Task: estimate the HSE06 result for substitutional Se on the O site in monoclinic HfO2 (P21/c, #14) (on the O site with 3 Hf neighbours at a mean 2.08 Å, net spin 0 μB at charge +4 and 1 μB at charge +3, in a metastable form at charge +4) (remark: it has rearranged away from the named sites; one charge is never the lowest (negative U); the host also self-traps holes; such energies were too low in their lab check).
Answer: E_opt (vertical), hole photoionization to the valence band from charge +4 3.67 eV